Simulation summary

CsNa2BiSe4 (I-42m) by HSE06 hybrid DFT => E_form -0.8 eV atom⁻¹
Al2Cr3HfC2 (P3m1, No. 156) by MS-PBEl => E_form -0.1 eV atom⁻¹
Al3Co4Nb2 (P-3m1, No. 164) by DFT-LDA (remark: doubtful) => E_form -0.4 eV atom⁻¹
IrSi2 (C2/m, No. 12) by GGA-PBEsol => E_form -0.6 eV atom⁻¹
Sr2TaPt4Si3 (P-4m2) by PET-OMat-S (machine-learned potential) => E_form -0.8 eV atom⁻¹
alpha-tungsten monoboride by MACE-MPA-0 (machine-learned potential) => E_form -0.4 eV atom⁻¹ [experimental value: formation enthalpy -71.1 kJ/mol (tetragonal, 298 K)]
AlAuS2 (I-42d, No. 122) by MS0 => E_form -0.6 eV atom⁻¹
Au2SrGeS2Se2 (P21212, No. 18), ordered P21212 structure with 46% unlike-atom pairs by SevenNet-0 (machine-learned potential) (remark: doubtful: it relaxed to a cell whose proportions differ from the given one's by over 8%) => E_form -0.7 eV atom⁻¹
PdCuAuIn (Pmmm) by rev-vdW-DF2 => E_form -0.2 eV atom⁻¹
ordered Mg0.25Hg0.75S0.5Se0.5 (R3m, No. 160) by GGA-PBEsol => E_form -0.5 eV atom⁻¹
NiPtTi2Si2 (R3m, No. 160) by WC (remark: doubtful: it includes the strain energy of another functional's geometry) => E_form -0.9 eV atom⁻¹
Cd3MnS2Se2 (R-3m) by N12 (remark: doubtful: it includes the strain energy of another functional's geometry) => E_form -0.3 eV atom⁻¹
Al2Ir3Mn (P4/mmm, No. 123) by N12 (remark: not the ground state; doubtful: it includes the strain energy of another functional's geometry) => E_form -0.7 eV atom⁻¹
GeBi2Sb2Se7 (P3m1, No. 156) by DFT-LDA => E_form -0.3 eV atom⁻¹
ordered Cd0.2Mg0.8Se0.2Te0.8 (Imm2, No. 44) by r2SCAN meta-GGA => E_form -1.0 eV atom⁻¹
SnAl2GaCoSc3Ge (Ima2, No. 46) by HSE06 hybrid DFT => E_form -0.6 eV atom⁻¹
Cd12W (Im-3, No. 204) by MACE-MPA-0 (machine-learned potential) => E_form 0.2 eV atom⁻¹
Al3In3P2As4 (P3m1, No. 156) by r2SCAN+D3(BJ) (remark: doubtful: it includes the strain energy of another functional's geometry) => E_form -0.5 eV atom⁻¹
PdK2Se2 (Cmc21, No. 36) by r2SCAN meta-GGA => E_form -1.0 eV atom⁻¹
ordered Ba0.5Ca0.5HfO3 (Pmm2, No. 25) by r2SCAN meta-GGA => E_form -3.7 eV atom⁻¹
silver thioaluminate (AgAlS2) (P3m1, No. 156) by GGA-PBEsol => E_form -0.7 eV atom⁻¹
Al5Cu2Co2Ag (C2/m, No. 12) by GGA-PBEsol => E_form -0.3 eV atom⁻¹
Al2Zn4Y3 (C2/m, No. 12) by r2SCAN+SOC (remark: doubtful: it includes the strain energy of another functional's geometry) => E_form -0.5 eV atom⁻¹
H4Pb2CuO4Br2 (P4mm, No. 99) by r2SCAN meta-GGA => E_form -1.1 eV atom⁻¹
PbPd2Lu2Li2Si (R3m, No. 160) by GGA-PBEsol => E_form -0.7 eV atom⁻¹
Sc2YLa3O9 (P3m1, No. 156) by HSE06 hybrid DFT => E_form -3.5 eV atom⁻¹
HgPb4SeTe4 (I4/mmm, No. 139) by GGA-PBEsol => E_form -0.3 eV atom⁻¹
GaAu (Pnma, No. 62) by DFT-LDA (remark: doubtful: it includes the strain energy of another functional's geometry) => E_form -0.2 eV atom⁻¹
IrOs2 (C2/m, No. 12) by r2SCAN meta-GGA => E_form 0.1 eV atom⁻¹
TaCd2ScO6 (P4/mmm, No. 123) by DFT-LDA (remark: doubtful: it includes the strain energy of another functional's geometry) => E_form -2.5 eV atom⁻¹
CuGeNS (R3m) by r2SCAN meta-GGA (remark: doubtful: two programs disagree under PBEsol) => E_form 0.7 eV atom⁻¹
Al3Ga2InAs6 (P3m1, No. 156) by GGA-PBEsol => E_form -0.3 eV atom⁻¹